Simulation summary

r2SCAN+D3(BJ) run on CaPd2Sn (Pmmn), (100) surface, 11.4 Å film finished: density of states within about 0.2 eV of the Fermi level = 0.411 states/eV per atom
DFT (PBEsol) run on orthorhombic SrPd12 (Immm), neutral N interstitial defect, 26-atom cell, Pd-rich finished: formation energy = 0.71 eV
hybrid DFT (HSE06) run on wurtzite MnTe (P63mc) (remark: not the ground state) finished: largest spin moment on one atom = 4.535 μB [measured: MnTe (NiAs type, P63/mmc): ordered moment 5 μB (for Mn)]
DFT (r2SCAN) run on Hf4VC5 (I4/mmm), (110) surface, 9.1 Å film finished: density of states within about 0.2 eV of the Fermi level = 0.223 states/eV per atom
hybrid DFT (HSE06) run on tetragonal MoCo3Ni4 (I4/mmm), (100)-oriented surface, 8.7 Å film (remark: doubtful: it includes the strain energy of another functional's geometry) finished: surface energy = 2.01 J/m2
N12 run on orthorhombic TaPt (Cmcm), (110)-oriented surface, 8.1 Å film finished: computed band gap = 0.00 eV [measured: bulk TaPt (phase not stated): band gap 0 eV (a metal, no gap)]
SOGGA run on hexagonal CaCo6As4 (P-6m2), substitutional Ni impurity at the Co site (11-fold site), 1 in 18 finished: density of states within about 0.4 eV of the Fermi level = 0.673 states/eV per atom
HISS run on cubic Sc2Ir (Fd-3m), substitutional Hf impurity at the Sc site (6-fold site), 1 in 16 finished: density of states within about 0.4 eV of the Fermi level = 0.658 states/eV per atom